Simulation summary

When Ac$_2$H$_8$Mg (space group #44) is calculated with r²SCAN, the m$_h$* along c is 0.38 m_0, the m$_h$* along a is 0.72 m_0 and the hole eff. mass (b direction) is 0.87 m_0. We ran r2SCAN+rVV10 on AuBaSe$_3$Y (space group #62) and found that its mean Bader atomic volume of barium is 26.5 Å^3, its mean Bader atomic volume of yttrium is 14.9 Å^3, its mean Bader atomic volume of gold is 22.6 Å^3 and its mean Bader atomic volume of selenium is 32.6 Å^3.